Calculated properties

When amorphous indium gallium magnesium oxide (In:Ga:Mg = 1:1:1 in atomic ratio) with interstitial hydrogen is calculated with hybrid DFT (HSE06) (remark: a learned potential made the glass; probably too shallow; leaves out levels buried in the valence band), the standard deviation over sites of the filled Kohn-Sham level of H (charge -1) is 0.24 eV.